{"compound": "gaseous IrF4I2", "method": "r2SCAN-D4//ωB97X-D3(BJ)", "remark": "the doublet is spin-contaminated, so the true gap may be twice this; a species has a lower, rearranged form; strong spin-orbit coupling is left out", "doublet energy relative to the quartet state [kJ/mol]": 34.0}
{"compound": "gaseous Rh(CH3O)2F4", "method": "PBE0-D3(BJ)//ωB97X-D3(BJ)", "remark": "the doublet is spin-contaminated, so the true gap may be twice this", "doublet energy relative to the quartet state [kJ/mol]": 7.9}